{"compound": "Nb5HfC6", "space_group": "No. 12", "method": "r²SCAN", "Re εr at 633 nm wavelength": -1.8, "ε″(633 nm)": 9.3}